Simulation summary

crystal  space group  observed  method  formation energy from the elements [eV/atom]
MnO6Ti2Y  P42/nmc  -  r²SCAN  -3.2
hexagonal gadolinium oxide  -  Gd2O3 (Ia-3): formation enthalpy = -1818 kJ/mol  r²SCAN  -3.7